CoAl7 [P-1], Mn substituting for Co, 1 in 4 by PBEsol -> density of states within about 0.4 eV of the Fermi energy 0.482 states/eV per atom, spin polarization near the Fermi level -9.22 %, net spin magnetisation per cell 2.485 μ_B, highest spin moment of any atom 2.401 μ_B